First-principles data

amorphous InGaZnO4 cooled from the melt at 3 K/ps, O atom (bonded to 2 Ga and 1 Zn; 3.14 Å from the defect) at an O vacancy holding one H (charge -1; as H on metal; the missing O was bonded to 1 In, 1 Ga and 1 Zn; nearest metals In at 1.7 Å, Ga at 1.8 Å, Zn at 2.1 Å, Zn at 2.8 Å and Ga at 3.1 Å)
functional: LAK on r²SCAN geometries
remark: such values missed their lab check; a learned potential made the glass; metals trap two of the electrons, and in HSE06 such forms are almost never as stable as charge +1
¹⁷O quadrupole coupling constant (C_Q): -4.41 MHz